Task: estimate the r2SCAN (on a learned potential's structures, which DFT didn't relax again where its forces were small, with any size correction from that potential's own relaxations) result for γ-C2S.
Answer: copper interstitial migration energy along the most favorable pathway 0.315 eV